r2SCAN on HSE06 geometries predicts that the complex formed by a Ca substitutional on Al and an O substitutional on N (CaAl–ON) in wurtzite AlN [P63mc] (charge +1, spin 1/2, about C1 symmetry, nucleus: Al with 4 N at 1.86 to 1.94 Å, 1.94 Å from the atom with the most spin) has a ²⁷Al CQ of 8.54 MHz and a site spin magnetisation (Voronoi-cell integration) of -0.003 electrons.
PBEsol on HSE06 geometries predicts that the complex formed by a Mg substitutional on Al and a Si substitutional on Al (MgAl–SiAl) in θ-Al2O3 (charge +1, spin 1/2, on the Al site with 4 O at a mean 1.77 Å and the Al site with 6 O at a mean 1.93 Å, about C1 symmetry, nucleus: Al with 4 O at 1.73 to 1.83 Å, 1.83 Å from the atom with the most spin) (remark: HSE06, which gave the structure, may spread the hole too far) has a ²⁷Al CQ of 8.52 MHz and a site spin magnetisation (Voronoi-cell integration) of -0.003 electrons.